Crystal	Symmetry	Case	Functional	Remark	Result
ZnInGaO<sub>4</sub>	R3m	Na substituting for Zn	r²SCAN with HSE06 band edges	a further charge may be stable; this method missed its lab check	highest stable charge 0.00 e; lowest stable charge -1 e
the reaction Hf(N(CH3)2)(NH)* → Hf(N(CH3)2)* + NH* on Hf/N-terminated HfN(100)	-	-	harmonic transition-state theory on RPBE//rev-vdW-DF2	the program warned about an electronic state	log10 of the forward rate constant in s⁻¹ (200 °C) -12.7; log10 of the forward rate constant in s⁻¹ (300 °C) -8.2; log10 of the forward rate constant in s⁻¹ (400 °C) -5.1; log10 of the backward rate constant in s⁻¹ (300 °C, per site at unit coverages) 9.7
model SiOCH: methylated a-SiO<sub>2</sub>, 2.8 Si-CH<sub>3</sub> nm⁻², 1.4 OH nm⁻²	-	reaction [C4H12NSi]* + Ru(C6H6)(chd) → [C4H12NSi]Ru(C6H6)* + chd (Ru(C6H6)(chd) = (benzene)(1,3-cyclohexadiene)ruthenium) at a full inhibitor layer of bis(dimethylamino)dimethylsilane (bound by SiMe2(NMe2)2 + H* → SiC4H12N* + C2H7N; 0.7 per nm²), simulation cell cross-section 1.45 nm²	optB88-vdW//r²SCAN+rVV10	not checked against measurements; one patch of a glass that a learned potential made; the slab may have a lower form	reaction energy (from the separated reactants to the separated products) 2.05 eV
alpha-Al<sub>2</sub>O<sub>3</sub>	-	P substituting for O, charge 0, 1 unpaired e⁻, defect conc. 1E20/cm³	r²SCAN + T-matrix and Boltzmann transport	this method missed its lab check; leaves out scattering by the defect's spin or reorientation	mean phonon-defect scattering rate from the force-constant change alone (2 THz) 1.2 ns⁻¹; mean phonon-defect scattering rate from the force-constant change alone (3 THz) 7.3 ns⁻¹; mean phonon-defect scattering rate from the force-constant change alone (4 THz) 33 ns⁻¹; mean phonon-defect scattering rate from the force-constant change alone (6 THz) 210 ns⁻¹; mean phonon-defect scattering rate from the force-constant change alone (8 THz) 180 ns⁻¹; mean phonon-defect scattering rate from the force-constant change alone (12 THz) 190 ns⁻¹
Cl⁻ production by DEA to gas-phase MoCl<sub>3</sub>Br<sub>2</sub> with MoCl<sub>2</sub>Br<sub>2</sub> as the neutral fragment	-	-	CCSD(T)//ωB97X-D3(BJ)	not checked against measurements; some of this molecule's thresholds have a large triples correction	thermochemical threshold energy at 0 K -1.66 eV
4H-SiC	-	W substituting for Si, 4H, q = +2, Si site (4 × C at 1.88–1.89 Å)	DFT-r2SCAN	such values missed their lab check	initial-state C 1s binding-energy shift from the perfect crystal (mean over 3 atoms 2.0 Å from the defect's centre, the lower in value of 2 sorts there) 1.45 eV; initial-state C 1s binding-energy shift from the perfect crystal (one atom 2.0 Å from the defect's centre, the higher in value of 2 sorts there) 1.52 eV; initial-state C 1s binding-energy shift from the perfect crystal (one atom 3.1 Å from the defect's centre) 1.00 eV
gas-phase ion-pair formation e⁻ + InMe2(NHtBu) → InMe(NHtBu)⁺ + CH3⁻ + e⁻	-	-	PBE0-D3(BJ)//ωB97X-D3(BJ)	not checked against measurements	thermochemical threshold energy at 0 K 8.52 eV
Si	Fd-3m	ordered alloy with B on 1 of 32 Si sites, neutral Si31B cell of symmetry I-43m, in tension along [111], other stresses relaxed	DFT-PBEsol	-	true tensile stress (at 1% tensile strain) 1.61 GPa; true tensile stress (at 2.5% tensile strain) 4.01 GPa; true tensile stress (at 5% tensile strain) 7.96 GPa; true tensile stress (at 7.5% tensile strain) 11.7 GPa; true tensile stress (at 10% tensile strain) 15.1 GPa; true tensile stress (at 12.5% tensile strain) 17.9 GPa